Calculated properties

4H-SiC, pair made of an Al atom occupying a Si lattice site and a vanadium atom occupying a Si lattice site, 4H polytype, charge -1, spin 1/2, on the hexagonal site of Si and the quasi-cubic site of Si, about Cs symmetry, nucleus: V with 4 C at 1.92 to 1.98 Å, part of the defect and with the most spin by r2SCAN on HSE06 geometries => net spin on the atom (in its Voronoi cell) 0.979 electrons
ordered Hf0.5Zr0.5O2 [Pc], (La_Zr + Ti_Hf) complex, polar orthorhombic phase, Hf and Zr in alternate (001) planes, charge 0, spin 1/2, about C1 symmetry, nucleus: La with 8 O at 2.31 to 2.82 Å, part of the defect, 4.44 Å from the atom with the most spin by DD-PBE0 on HSE06 geometries (remark: a lower, rearranged state exists) => net spin on the atom (in its Voronoi cell) 0.018 electrons
hafnon (HfSiO4), (B_Si + N_O) complex, charge +3, spin 1/2, about C1 symmetry, nucleus: Hf with 8 O at 2.06 to 2.59 Å, 3.37 Å from the atom with the most spin by r2SCAN on HSE06 geometries => net spin on the atom (in its Voronoi cell) 0.015 electrons
zinc-blende InP, (N_P + P_In) complex, charge +1, spin 1/2, about C3v symmetry, nucleus: In with 4 P at 2.55 to 2.56 Å, 4.43 Å from the atom with the most spin, mean of 3 alike by PBEsol on HSE06 geometries (remark: this charge is never the stable one) => net spin on the atom (in its Voronoi cell) -0.001 electrons